When the reaction Sn-O + HF → Sn-F + H-O of one molecule with one Sn-O bond in amorphous ZnSnO3 (at one 2.05 Å bond picked for a low transition state, with the attacked Sn bonded to 6 O, and the leaving O to 3 Sn at angles of 109° and 144° to the bond) is calculated with PBE0-D3(BJ) on r²SCAN+rVV10 geometries (remark: barely checked against measurements; a learned potential made the glass; probably about 0.2 eV too low, to judge by coupled cluster on molecules; the search is unsure in glasses with a metal; the attacked bond doesn't fully break; the energy may include a settling of the glass), the transition-state energy (relative to the free gas and the empty glass) is 0.16 eV.

We ran PBE0-D3(BJ) on r²SCAN+rVV10 geometries on the reaction Ge-Se + HF → Ge-F + H-Se of one molecule with one Ge-Se bond in amorphous phase of GeSe (avg. over 3 typical bond sites) (remark: barely checked against measurements; a learned potential made the glass; probably about 0.2 eV too low, to judge by coupled cluster on molecules; many such bonds gave no path; at some sites the attacked bond doesn't fully break) and found that its transition-state energy (relative to the free gas and the empty glass) is 1.29 eV and its activation barrier (from the molecule's lowest state beside the bond) is 1.37 eV.